Calculated properties

amorphous Ru$_{50}$Ti$_{50}$ with one added Ru atom, largest-void insertion with ionic relaxation, mean of the per-site values by PBEsol on r2SCAN geometries (remark: the same calculation in r2SCAN missed its lab check; a learned potential made the glass; some hops don't start from their lowest state; the glass settled further at some sites; some hops end in hardly any well; single hops understate the barrier to diffusion) -> energy barrier of the most facile single hop 1.02 eV
aqueous cleavage of the As-O bond of As(OH)2-OAs(OH)2 (a cluster model of the native oxide of a III-V compound of As) by HF2⁻, 3 extra explicit H2O, [etchant] = 1 M, direct route, no adduct by LC-ωPBE-D3(BJ)/SMD//B3LYP-D4 (remark: this method missed its lab check) -> free energy of the pre-reaction complex with respect to the isolated reactants at 25 °C 8.2 kJ/mol, Gibbs free energy of the transition state (As–F formation, As–O cleavage and H transfer) relative to the separated reactants at 25 °C 66.5 kJ/mol, free energy of the product complex with respect to the isolated reactants at 25 °C 11.7 kJ/mol
hexagonal silicon carbide (P6$_3$mc, #186), nitrogen substituting for silicon at a (0001) quadruple Shockley-type stacking fault, (4,4) in Zhdanov notation,, 4H polytype, Zhdanov notation read towards the Si face, charge state +1, referenced to its bulk cubic site on the lower-energy side of the polar fault by HSE06 on r2SCAN geometries (VASP) (remark: not checked against measurements; uncertain by about 0.01 eV from the potential step across the fault) -> site energy at 0.9 Å from the fault center toward the anion face (hexagonal stacking) 0.186 eV, site energy at 1.6 Å from the fault center toward the cation face (cubic stacking) 0.106 eV
interstitial C at the asymmetric 53° grain boundary (12 -10 -2 3)/(-4 -6 10 13) in hcp Ru, site ranked 3 of 123 from the most stable by a learned potential, 0.77 solute atoms per nm² by PBEsol (remark: not checked against measurements) -> energy of segregation from the most favorable bulk Ru site (negative for exothermic segregation) -1.47 eV
CH$_2$CHCCH(ads) → CHCHCCH(ads) + H(ads) on the Cu(111) surface by harmonic transition-state theory on optB88-vdW//rev-vdW-DF2 (remark: the same calculation in rev-vdW-DF2 missed its lab check on barriers) -> log10 of the forward rate constant in s⁻¹ at 200 °C -0.7, log10 of the forward rate constant in s⁻¹ at 300 °C 1.6, log10 of the forward rate constant in s⁻¹ at 400 °C 3.3, log10(k$_{rev}$/s⁻¹) at 300 °C, per site at unit coverages 7.3, log10 of the probability of reaction per surface impingement from the gas at 300 °C -4.7
GeH$_2$(GeH$_3$)-H + HO$_2$⁻ reaction (aqueous Ge–H oxidation, Ge cluster model), 3 additional explicit water molecules, 1 M etchant, single-step oxidation by r2SCAN-D4/SMD//B3LYP-D4 (remark: this method missed its lab check; the change with temperature is unreliable; B3LYP-D4 and ωB97M-V disagree, so the saddle may be misplaced; ωB97M-V's barriers for Ge and SiGe are far above those from measured etch rates) -> per-bond log10 TST rate (rate in s⁻¹) for 1 M etchant at T = 80 °C -0.6
the gas-phase dissociative ionization e⁻ + GeH2(OH) → GeH(OH) + H⁺ + 2 e⁻ by PBE0-D3(BJ)//ωB97X-D3(BJ) (remark: not checked against measurements) -> thermodynamic threshold (T = 0 K) 15.45 eV
freestanding (111)-oriented nonpolar Pbcn HfO$_2$ thin film with a thickness of 5 cation layers, clean surfaces, biaxial strain ε = -3%, indices of the 4.9 × 5.7 × 5.2 Å bulk cell by r2SCAN+rVV10 (remark: not checked against measurements; the film left that phase as it relaxed, and what it became depends on the search) -> mean effective coordination number CN_eff for cation plane 1 from the top surface and its counterpart from the bottom surface 5.5, mean effective coordination number CN_eff for cation plane 2 from the top surface and its counterpart from the bottom surface 6.5, mean effective coordination number CN_eff for cation plane 3 from the top surface and its counterpart from the bottom surface 6.4
Y-doped tetragonal (P42/nmc) ZrO$_2$ with Y on 18.8% of cation sites and compensating vacancies on 4.69% of O sites, σ = 0, single SQS configuration, Zr$_{26}$Y$_6$O$_{61}$ by r2SCAN+rVV10 (remark: nearer to cubic than to tetragonal) -> volume per cation site 33.99 Å^3
F⁻ + Si(NH$_2$)$_2$⁺ ion-pair channel of gas-phase SiF(NH$_2$)$_2$ under electron impact by r2SCAN-D4//ωB97X-D3(BJ) (remark: not checked against measurements) -> thermodynamic threshold (T = 0 K) 9.47 eV
the reaction CH2CH2OH* → CHCH2OH* + H* on Ir(111) by RPBE//rev-vdW-DF2 -> intrinsic activation energy of the surface step, from the adsorbed reactant 0.54 eV
the reactant complex of the gas-phase protolysis Rh(Me-amd)(CO)2 + HCl → RhCl(CO)2 + HMe-amd, singlet; HMe-amd: N,N'-dimethylacetamidine, Me-amd: N,N'-dimethylacetamidinate by ωB97X-D3(BJ) -> length of the Rh–N bond that is cleaved in the reaction 2.07 Å, Mayer bond order (MBO) of the Rh–N bond cleaved during the reaction 0.84, length of the H–Cl bond that is cleaved in the reaction 1.33 Å, Mayer bond order (MBO) of the H–Cl bond cleaved during the reaction 0.89, separation of the rhodium and chlorine atoms between which the reaction forms a bond 3.91 Å, Mayer bond order of the Rh–Cl bond formed in the reaction 0.04